Computed values

[r2SCAN+rVV10] scandium dodecaboride (111) on a copper (111) substrate, lattice match 2: work of separation = 4.00 J/m², shortest distance across = 2.07 Å, contact potential = 0.869 eV
[r2SCAN+rVV10] P21/c As2S3(010) on I-42d CuInSe2(110): work of separation = 0.336 J/m², shortest distance across = 2.36 Å, interface dipole = -0.467 eV
[r2SCAN+rVV10] ZrGeTe4 (010) on an AlGaAs2 (100) [zincblende (110)] substrate: work of separation = 0.366 J/m², shortest distance across = 2.65 Å, interface dipole = -0.251 eV
[r2SCAN+rVV10] silver (111) on a potassium telluride (111) substrate (remark: this method failed a lab check: work of separation): work of separation = 0.457 J/m²